Simulation summary

PBEsol on HSE06 geometries run on rutile TiO2, titanium-site cobalt, charge -2, spin 3/2, about D2h symmetry, nucleus: Co with 6 O at 2.05 to 2.08 Å, part of the defect and with the most spin (remark: not checked against measurements) finished: ⁵⁹Co nuclear quadrupole coupling constant = -104 MHz
DD-PBE0 on HSE06 geometries run on ordered Hf0.5Zr0.5O2 (space group Pc, #7), hafnium-site cobalt, polar orthorhombic phase, Hf and Zr in alternate (001) planes, charge -1, spin 2, about C1 symmetry, nucleus: Co with 6 O at 1.86 to 2.22 Å, part of the defect and with the most spin (remark: not checked against measurements) finished: ⁵⁹Co nuclear quadrupole coupling constant = 180 MHz
PBEsol on HSE06 geometries run on antiferrodistortive SrTiO3, titanium-site cobalt, charge -1, spin 2, about C1 symmetry, nucleus: Co with 6 O at 1.85 to 2.03 Å, part of the defect and with the most spin (remark: not checked against measurements; the ground state is unsure; some of the distortion may be the host's own) finished: ⁵⁹Co nuclear quadrupole coupling constant = 136 MHz
hybrid DFT (HSE06) run on BN (space group F-43m, #216), boron-site cobalt, charge 0, spin 1, about Cs symmetry, nucleus: Co with 4 N at 1.77 to 1.79 Å, part of the defect and with the most spin (remark: not checked against measurements; the sign means little, as η is near 1) finished: ⁵⁹Co nuclear quadrupole coupling constant = -53.3 MHz, η_EFG = 0.96
DD-PBE0 on HSE06 geometries run on 3C-SiC (space group F-43m, #216), silicon-site cobalt, 3C polytype, charge 0, spin 1/2, about Cs symmetry, nucleus: Co with 4 C at 1.93 to 1.94 Å, part of the defect and with the most spin (remark: not checked against measurements) finished: ⁵⁹Co nuclear quadrupole coupling constant = -102 MHz
DD-PBE0 on HSE06 geometries run on zinc blende Si0.5Ge0.5, silicon-site cobalt, an ordered alloy, charge -2, spin 3/2, about Td symmetry, nucleus: Co with 4 Ge at 2.36 Å, part of the defect and with the most spin (remark: not checked against measurements) finished: ⁵⁹Co nuclear quadrupole coupling constant = 0.00 MHz
r2SCAN on HSE06 geometries run on α-Al2O3 (space group R-3c), interstitial Co, charge +2, spin 3/2, about Ci symmetry, nucleus: Co with 6 O at 1.98 to 1.99 Å and 2 Al at 2.25 Å, part of the defect and with the most spin (remark: not checked against measurements; the sign means little, as η is near 1) finished: ⁵⁹Co nuclear quadrupole coupling constant = 135 MHz